First-principles data

| Compound | Case | Theory | Pt-Cl distance (breaking bond) [Å] | Pt-Cl Mayer bond order (breaking bond) | Ga-C distance (breaking bond) [Å] | Ga-C Mayer bond order (breaking bond) | Pt-C distance (forming bond) [Å] | Pt-C Mayer bond order (forming bond) |
|---|---|---|---|---|---|---|---|---|
| the transition state of the gas-phase ligand exchange PtCl2(CO)2 + Ga(CH3)3 → Pt(CH3)Cl(CO)2 + Ga(CH3)2Cl | singlet path | ωB97X-D3(BJ) | 2.47 | 0.49 | 2.14 | 0.67 | 2.49 | 0.27 |